First-principles data

ωB97M-V/SMD//B3LYP-D4 gives the first transition state in the aqueous cleavage of the Ta-N bond of TaO(OH)2-NHTaO(OH)2 (a cluster model of the oxidised surface of a nitride of Ta) by H3PO4 (3 further explicit waters, etchant at 1 mol/L, a path on which the metal first binds the new group; at this point: Ta-O forms) a WBI of the Ta–N bond to the leaving group of 0.47, a partial charge on the central Ta from IAO population analysis of 1.95 e, an intrinsic atomic orbital (IAO) charge of the departing nitrogen of -0.95 e and a forming-bond Ta–O Wiberg index of 0.04.

ωB97M-V/SMD//B3LYP-D4 gives the intermediate in the aqueous cleavage of the Ta-N bond of TaO(OH)2-NHTaO(OH)2 (a cluster model of the oxidised surface of a nitride of Ta) by HF (3 further explicit waters, etchant at 1 mol/L, a path on which the metal first binds the new group; at this point: with the bond whole and a new group other than water on the metal) a WBI of the Ta–N bond to the leaving group of 0.66, a partial charge on the central Ta from IAO population analysis of 1.98 e, an intrinsic atomic orbital (IAO) charge of the departing nitrogen of -1.00 e and a Wiberg bond order (WBO) of the new tantalum–fluorine bond of 0.60.